crystal  space group  method  result
Ba₃SrMo₄O₁₆  P1  r2SCAN shifted to the HSE06 gap  onset of direct absorption at 1 per μm 5.63 eV; calculated onset above band gap 0.14 eV; onset of direct absorption at 10 per μm 5.76 eV; direct absorption at 589 nm 0.00 per μm; efficiency of an ideal solar cell 0.5 μm thick by direct absorption 0.0 %
CuAuZn₅  Imma  r2SCAN meta-GGA  mean Bader basin volume (Cu) 13.2 Å³; mean Bader basin volume (Au) 22.4 Å³; mean Bader basin volume (Zn) 13.7 Å³